compound & symmetry & system & method & remark & result \\
\hline
CrCo5Ga4 & P4/mmm & - & optPBE-vdW & - & DOS near E$_{F}$ (about ±0.2 eV) 0.620 states/eV per atom; spin polarisation in the vicinity of the Fermi level 51.37 %; largest atomic spin magnetic moment 1.510 Bohr magnetons \\
tetragonal CrMn$_{2}$Co & P4/mmm, tetragonal & - & DFT-PBEsol & doubtful & longitudinal wave speed c$_{L}$ in a polycrystal 6.468 km s⁻¹; transverse sound velocity v$_{t}$ of the polycrystalline aggregate 3.670 km s⁻¹; Debye temperature from elastic constants 542.4 K \\
rhombohedral Sc$_{2}$Te$_{3}$ & R-3c, rhombohedral & - & DFT-HSE06 & - & calculated bandgap energy 1.1 eV \\
tetragonal Ta$_{2}$Si & I4/mcm, tetragonal & substitutional K impurity at the Ta site (K$_{\mathrm{Ta}}$), substituted fraction x = 1/16 & DFT-HSE06 & - & DOS near E$_{F}$ (about ±0.4 eV) 0.413 states/eV per atom \\
monoclinic Pd$_{2}$Au$_{16}$In$_{9}$ & Cm, monoclinic & dopant pair: middle & BEEF-vdW & - & DOS near E$_{F}$ (about ±0.4 eV) 0.326 states/eV per atom \\
eulytite (Bi$_{4}$Si$_{3}$O$_{12}$) & - & substitutional Zn impurity at the Bi site (Zn$_{\mathrm{Bi}}$), substituted fraction x = 1/8 & DFT-r2SCAN & - & substitutional energy 2.3 eV \\
tetragonal ordered Ta$_{0.25}$Nb$_{0.75}$Zn & I4mm, tetragonal & - & HSE03 & - & mean atomic volume 17 Å³ per atom \\
orthorhombic Sr$_{2}$Cu & Pnma, orthorhombic & - & SOGGA & - & DOS near E$_{F}$ (about ±0.4 eV) 0.831 states/eV per atom \\